Formula, Symmetry, Method, Result
CoIn3, P4_2/mnm, r2SCAN meta-GGA, plasma energy ħω_p 2.25 eV; root-mean-square Fermi velocity 4.21 ×10⁵ m/s; figure of merit ρ0λ 41.9 ×10⁻¹⁶ Ω m²; plasma frequency along the direction where it is lowest 2.19 eV; Drude plasma energy (maximum over directions) 2.36 eV; ρλ product along the best axis 37.4 ×10⁻¹⁶ Ω m²
BaAgScF6, P-31c, r2SCAN meta-GGA, number of 4d electrons per silver atom in filled states 10; VBM-referenced center of mass of the occupied Ag 4d partial DOS -0.59 eV; number of 5p electrons per barium atom in filled states 5.9; VBM-referenced center of mass of the occupied Ba 5p partial DOS -10.75 eV; number of 3d electrons per scandium atom in filled states 1.0; VBM-referenced center of mass of the occupied Sc 3d partial DOS -4.28 eV